Simulation summary

* LiZnBO$_{3}$ in C2/c: DFT-r2SCAN D$_{calc}$ 3.74 g/cm³, decomposition energy ΔE$_{d}$ (compound minus competing phases) -3 meV per atom, atomization energy per atom 5.22 eV atom⁻¹
* CaCu$_{2}$Te$_{2}$ in P-3m1: r2SCAN+rVV10 D$_{calc}$ 5.99 g/cm³, decomposition energy ΔE$_{d}$ (compound minus competing phases) 88 meV per atom, atomization energy per atom 3.82 eV atom⁻¹
* LiMoB4 in P6/mmm: DFT-r2SCAN D$_{calc}$ 4.55 g/cm³, decomposition energy ΔE$_{d}$ (compound minus competing phases) 38 meV per atom, atomization energy per atom 5.64 eV atom⁻¹, DOS(E$_{F}$) 0.25 per eV per atom
* TlAg$_{2}$S$_{2}$ in I4/mmm: DFT-r2SCAN D$_{calc}$ 7.11 g/cm³, decomposition energy ΔE$_{d}$ (compound minus competing phases) 111 meV per atom, atomization energy per atom 2.87 eV atom⁻¹, DOS(E$_{F}$) 0.92 per eV per atom
* Pb$_{9}$As$_{4}$S$_{15}$ in R3m: r2SCAN+rVV10 D$_{calc}$ 6.17 g/cm³, atomization energy per atom 3.58 eV atom⁻¹ [measured: density = 6.22 g/cm³ (gratonite)]
* Pb$_{2}$UO$_{5}$ in C2/c: DFT-r2SCAN D$_{calc}$ 9.09 g/cm³, decomposition energy ΔE$_{d}$ (compound minus competing phases) 17 meV per atom, atomization energy per atom 5.47 eV atom⁻¹
* Li$_{2}$TlBi$_{2}$ in I4mm: r2SCAN+rVV10 D$_{calc}$ 8.43 g/cm³, decomposition energy ΔE$_{d}$ (compound minus competing phases) 76 meV per atom, atomization energy per atom 2.40 eV atom⁻¹, DOS(E$_{F}$) 0.36 per eV per atom
* ordered Ba$_{0.5}$Ca$_{0.5}$AcTe$_{2}$ in R-3m: r2SCAN+rVV10 D$_{calc}$ 6.41 g/cm³, decomposition energy ΔE$_{d}$ (compound minus competing phases) 23 meV per atom, atomization energy per atom 4.64 eV atom⁻¹, DOS(E$_{F}$) 0.44 per eV per atom
* NiPdH$_{2}$ in Fdd2: DFT-r2SCAN D$_{calc}$ 9.15 g/cm³, atomization energy per atom 3.35 eV atom⁻¹, DOS(E$_{F}$) 0.297 per eV per atom
* Nb3O7F in Cmm2: DFT-r2SCAN D$_{calc}$ 4.29 g/cm³, decomposition energy ΔE$_{d}$ (compound minus competing phases) 54 meV per atom, atomization energy per atom 6.55 eV atom⁻¹ [measured: Nb3O7F (orthorhombic, Cmmm): density = 4.37 g/cm³ (calculated from X-ray cell)]
* Ba2Ni2S in R-3m: r2SCAN+rVV10 D$_{calc}$ 5.54 g/cm³, atomization energy per atom 4.27 eV atom⁻¹, DOS(E$_{F}$) 0.076 per eV per atom
* MgGa2Ge2O8 in P21/c: DFT-r2SCAN D$_{calc}$ 5.08 g/cm³, atomization energy per atom 4.98 eV atom⁻¹